formula & functional & remark & adatom adsorption energy E_ads (gas-phase atom as zero, negative if bound) [eV] \\
\hline
a single Mo adatom on Cu(100) with Mo in a quarter of its top layer & GGA-PBEsol & the same calculation in r2SCAN+rVV10 missed its lab check on metal adatoms; the added element's arrangement is assumed & -5.660 \\